PBE run on orthorhombic Ba2FeNbO6 (barium iron niobate) (Amm2), -1.6% isotropic strain within the (001) plane finished: volume = 13.4 Å³/atom
r²SCAN run on monoclinic O8 Ru3 W1 (P2/m) finished: formation energy per atom = -1.47 eV/atom
AM05 run on alpha-tin (Fd-3m) finished: average DOS within approximately ±0.2 eV of the Fermi level = 0.068 states/eV per atom
GLLB-SC run on triclinic Cd1 F12 Pt2 Zn1 (P-1), -4.5% isotropic strain within the (001) plane (remark: doubtful) finished: electron effective mass m* = 2.89 mₑ
MACE-MPA-0 (machine-learned potential) run on LaAl2GaO6 (R3) finished: volume = 10.7 Å³/atom
PBE+D3(BJ) run on trigonal Ga4 S1 Se2 Te1 (P3m1), -2.4% isotropic strain within the (0001) plane finished: lattice constant a = 3.721 Å, lattice constant c = 16.13 Å, volumetric mass density = 5.120 g/cm³, average nearest-neighbor distance = 2.449 Å, d_min(S–first shell) = 2.383 Å, largest S–ligand distance in the first coordination shell = 2.383 Å
MACE-MPA-0 (machine-learned potential) run on rhombohedral As1 Ga1 In1 Sb1 (R3m) (remark: without LO-TO splitting) finished: top zone-centre optical mode = 225 cm⁻¹
PBE+D3(BJ) run on tetragonal Br2 Cd1 Hg1 I2 (P-4m2), -3% isotropic strain within the (001) plane finished: lattice constant a = 4.186 Å, lattice constant c = 12.33 Å, volumetric mass density = 5.586 g/cm³, average nearest-neighbor distance = 2.733 Å, d_min(Cd–first shell) = 2.797 Å, largest Cd–ligand distance in the first coordination shell = 2.797 Å